DFT results

rev-vdW-DF2//r2SCAN+rVV10 predicts that the reaction SiCl2(g) + H* → SiHCl2* (insertion in a surface bond) at a surface Si atom at a step's edge on H-covered Si(001)-2×1 with unrebonded SB steps (4.73 nm² cell) (remark: not checked against measurements) has an adsorption energy before reaction (negative if bound) of -0.48 eV and a reaction energy (from the separated reactants to the product) of -1.44 eV.